According to PET-MAD-S 1.6 (machine-learned potential), monoclinic Zr6CN5 (space group C2/m) (+1% biaxial strain parallel to (010)) has a strain energy of 4.114 meV per atom and an average in-plane stress (tensile positive) of 5.103 GPa.
According to DFT-LDA, trigonal GeBi2Sb2Te7 (space group P-3m1) (-2.4% biaxial strain parallel to (0001)) has a strain energy of 9.016 meV per atom and an average in-plane stress (tensile positive) of -1.992 GPa.
According to PET-OMat-S (machine-learned potential), hexagonal ordered Ta0.2Nb0.8N (space group P-6m2) (+2% [11-20] uniaxial strain, lateral dimensions fixed) has a strain energy of 7.783 meV per atom and a uniaxial stress σ (positive in tension) of 10.95 GPa.
According to r²SCAN, SiGe (space group P-3m1) (+2.4% biaxial strain in the (11-20) plane) has a strain energy of 15.06 meV per atom and an average in-plane stress (tensile positive) of 4.515 GPa.
According to Vashishta (force field), orthorhombic SiO2 (space group Pna21) (+1.5% biaxial strain parallel to (001)) has a strain energy of 1.144 meV per atom and an average in-plane stress (tensile positive) of 0.812 GPa.
At the MACE-MPA-0+D3(BJ) (machine-learned potential) level, Sn2SSe3 (space group P-3m1) (-3% biaxial strain in the (0001) plane) shows a strain energy of 19.68 meV per atom and an average in-plane stress (tensile positive) of -4.520 GPa.
At the Buckingham (force field) level, rutile TiO2 (space group P42/mnm) (+1.5% axial strain in the [001] direction) shows a strain energy of 2.549 meV per atom and a uniaxial stress σ (positive in tension) of 5.363 GPa.
At the CHGNet 0.3.0 (machine-learned potential) level, a two-dimensional crystal of GeSSe (+2.4% in-plane uniaxial strain perpendicular to the shortest lattice vector, other dimensions fixed) shows a strain energy of -31.31 meV per atom and an in-plane uniaxial stress (+ tensile, − compressive) of -1.582 N/m.
At the MACE-MPA-0+D3(BJ) (machine-learned potential) level, trigonal K2GeF6 (-1% axial strain in the [0001] direction) shows a strain energy of 0.228 meV per atom and a uniaxial stress σ (positive in tension) of -0.528 GPa.
According to rigid-ion Morse (force field), Mg2TiGeO6 (space group R3) (-1.6% biaxial strain in the (0001) plane) has a strain energy of 7.322 meV per atom and an average in-plane stress (tensile positive) of -7.314 GPa.
At the rev-vdW-DF2 level, orthorhombic ordered W0.5Mo0.5O3 (space group Amm2) (+3% (001) biaxial strain, out-of-plane dimension fixed) shows a strain energy of 30.35 meV per atom and an average in-plane stress (tensile positive) of 12.49 GPa.
According to GGA-PBEsol, La2PbSnO6 (space group R-3) (+1% biaxial strain in the (0001) plane) has a strain energy of 2.438 meV per atom and an average in-plane stress (tensile positive) of 2.662 GPa.
According to rev-vdW-DF2, monoclinic HfPtSe4 (space group C2/m) (+2% (100) biaxial strain, out-of-plane dimension fixed) has a strain energy of 6.513 meV per atom and an average in-plane stress (tensile positive) of 2.228 GPa.
According to r²SCAN, rhombohedral Li5NCl2 (space group R-3m) (+1.5% axial strain in the [1-100] direction) has a strain energy of 0.732 meV per atom and a uniaxial stress σ (positive in tension) of 1.132 GPa.
At the GGA-PBEsol level, orthorhombic ordered Ge0.25Si0.75O2 (space group Immm) (+0.75% biaxial strain parallel to (001)) shows a strain energy of 2.224 meV per atom and an average in-plane stress (tensile positive) of 5.813 GPa.
According to MACE-MPA-0 (machine-learned potential), In2O3 (space group P3121) (-0.5% biaxial strain in the (11-20) plane) has a strain energy of 0.470 meV per atom and an average in-plane stress (tensile positive) of -1.191 GPa.
At the BLYP level, cubic Ag2O (space group Pn-3m) (-1.5% biaxial strain in the (001) plane) shows a strain energy of 0.206 meV per atom and an average in-plane stress (tensile positive) of -0.096 GPa.
According to CHGNet 0.3.0 (machine-learned potential), rhombohedral Mo3Cr3Si2 (space group R32) (-3% axial strain in the [0001] direction) has a strain energy of 6.211 meV per atom and a uniaxial stress σ (positive in tension) of -4.490 GPa.
According to GGA-PBEsol, ErNi2Si2 (space group I4/mmm) (-1.5% biaxial strain in the (100) plane) (remark: doubtful) has a strain energy of 5.214 meV per atom.
According to r²SCAN, monoclinic SiCO4 (space group P21) (+1.6% biaxial strain parallel to (010)) has a strain energy of 2.389 meV per atom and an average in-plane stress (tensile positive) of 2.795 GPa.
At the r2SCAN+D3(BJ) level, trigonal ordered Mg0.25Zn0.75S (space group P3m1) (-0.75% biaxial strain parallel to (0001)) shows a strain energy of 1.051 meV per atom and an average in-plane stress (tensile positive) of -1.131 GPa.
According to GFN1-xTB (tight binding), tetragonal CoNi4Si10 (space group I4/mmm) (-0.5% biaxial strain parallel to (001)) has a strain energy of 0.265 meV per atom and an average in-plane stress (tensile positive) of -0.218 GPa.
At the SevenNet-l3i5 (machine-learned potential) level, a two-dimensional crystal of Hg3AsSe4I (both in-plane lattice constants changed by +1%) shows a strain energy of 0.781 meV per atom and a mean in-plane 2D stress (positive = tensile) of 0.211 N/m.
At the MACE-MPA-0 (machine-learned potential) level, Cd2PtZn (space group P4/mmm) (-3.6% biaxial strain in the (001) plane) shows a strain energy of 13.64 meV per atom and an average in-plane stress (tensile positive) of -3.023 GPa.